According to optB88-vdW, the (010) surface of Ca3PdCu (space group P21/m) (4.2 Å film) has a density of states within about 0.2 eV of the Fermi level of 0.601 states/eV per atom.